DFT results

Crystal  Case  Method  Remark  ΔEB(O 1s, initial state) with respect to the pristine-film O average [eV]  Initial-state ΔBE(O 1s) vs. the same atom without the defect [eV]
low-density non-crystalline InGaZnO4 (mass density 5.24 g/cm³)  O atom (neighbours Zn at 1.81 Å (which has 3 O), Ga at 1.83 Å (4 O), In at 2.10 Å (4 O); 3.99 Å from the defect) at an O vacancy holding one H (charge +1; as H on metal; the missing O was bonded to 2 In and 1 Ga; nearest metals In at 2.0 Å, Ga at 2.0 Å, In at 2.1 Å, Ga at 3.0 Å and In at 3.5 Å)  r2SCAN  not checked against measurements; a learned potential made the glass; without the cell's charged background, about 0.2 eV higher per unit of positive charge; with the core hole its sign may differ  0.63  0.76